DFT results

When the elementary step CH3CH(CH3)OH* ⟶ CH3CH(CH2)OH* + H* on a Ru(0001) surface precovered with 2,4-dimethylpentadienyl (C7H11) at 1.3 nm⁻² (1.59 nm² cell, dmpd: 2,4-dimethylpentadienyl) is calculated with optB88-vdW//rev-vdW-DF2 (remark: the same calculation in rev-vdW-DF2 missed its lab check on clean surfaces' barriers; any barrier to entering the layer is left out), the saddle-point energy with respect to the gaseous reactant is -0.05 eV.

When the reaction Mo(CH2CHCH2)Cp(CO)2* → Mo(CH2CHCH2)(CO)2* + (Cp)* on Mo(110) precovered with 4.6 O per nm² (surface cell area 1.75 nm²) is calculated with rev-vdW-DF2 (remark: this method missed its lab check on clean surfaces' barriers; the barrier may be too high, as the path starts above the reactants' lowest state; any barrier to entering the layer is left out; DFT didn't follow the whole path), the saddle-point energy with respect to the gaseous reactant is -2.56 eV.